r2SCAN predicts that intermetallic PtCo2Cu3 (space group P-6m2) has a lowest zone-center optical phonon frequency (negative if imaginary) of 43.41 cm⁻¹.
r2SCAN predicts that MgZrZn2 (space group Fm-3m) has a formation energy of -0.23 eV atom⁻¹.
r²SCAN+SOC gives NiTe (nickel telluride) (space group R-3m) a DOS within ~0.2 eV of EF of 0.521 states/eV per atom and a ⟨vF⟩ of 6.164 10⁵ m/s.
optB86b-vdW gives L12 PtPd3 (space group Pm-3m) a lowest zone-center optical phonon frequency (negative if imaginary) of 135.4 cm⁻¹.